Simulation summary

formula; system; theory; remark; ¹⁷O NMR quadrupolar coupling parameter C_Q [MHz]; EFG asymmetry parameter η
non-crystalline InGaZnO₄ formed by cooling at 3 kelvin per picosecond; "O atom (bonded to 2 In and 2 Ga; 3.24 Å from the defect) at an O vacancy (charge +2; the missing O was bonded to 3 In; nearest metals In at 2.2 Å, In at 2.3 Å, In at 2.4 Å, Zn at 2.8 Å and Ga at 3.4 Å)"; r²SCAN; "such values missed their lab check; a learned potential made the glass; includes a lasting rearrangement of the glass"; -1.94; 0.88